First-principles data

At the r2SCAN+rVV10 level, Rb₂NpPu₂S₆ (C2/m, No. 12) shows a density of states effective mass for electrons of 7.4 m_0, a N_c at 300 K of 5e+20 per cm³, a separation between the lowest conduction band and the next one of the same spin of 0.03 eV, a density-of-states mass m_d* for holes of 18 m_0, a N_V (300 K) of 1.9e+21 per cm³ and a splitting between the top valence band and the next same-spin band of 0.03 eV. According to r2SCAN+rVV10, BaPb₂O₂Te (P2₁/m, No. 11) has a density of states effective mass for electrons of 1.8 m_0, a N_c at 300 K of 6e+19 per cm³, an energy separation between the two lowest conduction bands of 0.28 eV, an effective mass of holes of 0.89 m_0, a density-of-states mass m_d* for holes of 3.9 m_0 and a N_V (300 K) of 1.9e+20 per cm³. At the r2SCAN+U level, AcBiCr₂O₆ (R3, No. 146) shows a density of states effective mass for electrons of 0.33 m_0, a N_c at 300 K of 4.7e+18 per cm³, a separation between the lowest conduction band and the next one of the same spin of 0.97 eV, an E_CBM(opposite spin) − E_CBM of 0.20 eV, an effective mass of holes of 3.9 m_0 and a density-of-states mass m_d* for holes of 10 m_0. At the r²SCAN level, MgTeO₃ (Pnma, No. 62) shows a density of states effective mass for electrons of 3.4 m_0, a N_c at 300 K of 1.6e+20 per cm³, an energy separation between the two lowest conduction bands of 0.00 eV, an effective mass of holes of 3.4 m_0, a density-of-states mass m_d* for holes of 6.4 m_0 and a N_V (300 K) of 4.1e+20 per cm³. According to r²SCAN, PrAl3(BO3)4 (C2/c) has a density of states effective mass for electrons of 2.8 m_0, a N_c at 300 K of 1.2e+20 per cm³, an energy separation between the two lowest conduction bands of 0.43 eV, an effective mass of holes of 4.0 m_0, a density-of-states mass m_d* for holes of 4.3 m_0 and a N_V (300 K) of 2.2e+20 per cm³. At the r2SCAN+rVV10 level, AgPb₂Cl₅ (C2/c, No. 15) shows a density of states effective mass for electrons of 1.6 m_0, a N_c at 300 K of 5e+19 per cm³, an energy separation between the two lowest conduction bands of 0.05 eV, an effective mass of holes of 1.1 m_0, a density-of-states mass m_d* for holes of 2.6 m_0 and a N_V (300 K) of 1e+20 per cm³. At the r²SCAN level, Na₄TeO₅ (P-1, No. 2) shows a density of states effective mass for electrons of 0.47 m_0, a N_c at 300 K of 8e+18 per cm³, an energy separation between the two lowest conduction bands of 1.81 eV, an effective mass of holes of 19 m_0, a density-of-states mass m_d* for holes of 17 m_0 and a N_V (300 K) of 1.7e+21 per cm³. According to r²SCAN, CuPO₄ (C2/c, No. 15) has a density of states effective mass for electrons of 7.2 m_0, a N_c at 300 K of 4.9e+20 per cm³, an energy separation between the two lowest conduction bands of 0.39 eV, an effective mass of holes of 3.7 m_0, a density-of-states mass m_d* for holes of 4.0 m_0 and a N_V (300 K) of 2e+20 per cm³. At the r2SCAN+rVV10 level, NH₄AsO₂ (P2₁/c, No. 14) shows a density of states effective mass for electrons of 2.6 m_0, a N_c at 300 K of 1.1e+20 per cm³, an energy separation between the two lowest conduction bands of 0.00 eV, an effective mass of holes of 2.7 m_0, a density-of-states mass m_d* for holes of 4.7 m_0 and a N_V (300 K) of 2.6e+20 per cm³. At the r2SCAN+rVV10 level, NaTlAl₂Cl₈ (R-3, No. 148) shows a density of states effective mass for electrons of 7.8 m_0, a N_c at 300 K of 5.5e+20 per cm³, an energy separation between the two lowest conduction bands of 0.25 eV, an effective mass of holes of 10 m_0, a density-of-states mass m_d* for holes of 18 m_0 and a N_V (300 K) of 1.9e+21 per cm³. According to r²SCAN, PbAu₂S₄ (I4₁/a, No. 88) has a density of states effective mass for electrons of 0.91 m_0, a N_c at 300 K of 2.2e+19 per cm³, an energy separation between the two lowest conduction bands of 1.05 eV, an effective mass of holes of 1.3 m_0, a density-of-states mass m_d* for holes of 4.9 m_0 and a N_V (300 K) of 2.7e+20 per cm³. According to r2SCAN+U+rVV10, VN₂F₄ (P2/m, No. 10) has a density of states effective mass for electrons of 22 m_0, a N_c at 300 K of 2.6e+21 per cm³, a separation between the lowest conduction band and the next one of the same spin of 0.01 eV, an E_CBM(opposite spin) − E_CBM of 0.69 eV, an effective mass of holes of 8.7 m_0 and a density-of-states mass m_d* for holes of 16 m_0.